First-principles data

compound, symmetry, system, theory, volume per atom [Å3/atom]
Cd1 Cu2 Ge1 Se1 Te3, #8, biaxially strained by +0.75% in the (001) plane, DFT (PBEsol), 26.7
Mo2 Ni1 Pt3, #187, -, DFT-LDA, 14.1